Computed values

| formula | symmetry | system | theory | result |
|---|---|---|---|---|
| CrTi2HfN4 | R3m | at a pressure of 4 GPa | PBEsol+DMFT | maximum dynamically screened moment of a d shell in the paramagnetic state 1.805 μ_B; largest instantaneous d-shell moment m_inst 2.373 μ_B |
| Nb3TeI7 | P3m1 | -1.6% uniaxial strain along [11-20] | PBEsol+DMFT | maximum dynamically screened moment of a d shell in the paramagnetic state 0.096 μ_B; largest instantaneous d-shell moment m_inst 1.686 μ_B |
| WMn4Al | F-43m | - | PBEsol+DMFT | maximum dynamically screened moment of a d shell in the paramagnetic state 0.601 μ_B; largest instantaneous d-shell moment m_inst 2.037 μ_B; QP mass enhancement 1.635 |
| MnAl | Pm-3m | uniaxial strain ε = +1.5% along [111] | PBEsol+DMFT | maximum dynamically screened moment of a d shell in the paramagnetic state 1.984 μ_B; largest instantaneous d-shell moment m_inst 2.586 μ_B; QP mass enhancement 4.366 |